1. CaTi₂O₅ [Pmmn, no. 59], at p = 10 GPa: PBE+rVV10L electron effective mass m* 0.98 m0